* amorphous InGaZnO4, O atom (bonded to 2 In, 1 Ga and 1 Zn; 3.21 Å from the defect) at interstitial H (charge -1; as a hydroxyl; nearest metals Ga at 2.4 Å, Ga at 2.5 Å, Ga at 2.7 Å, In at 2.8 Å and Ga at 2.9 Å): LAK on r2SCAN geometries (remark: such values missed their lab check; a learned potential made the glass; it may ionize in a larger cell; metals trap two of the electrons, and in HSE06 such forms are almost never as stable as charge +1; the sign means little, as η is near 1) ¹⁷O quadrupolar coupling constant C_Q 1.93 MHz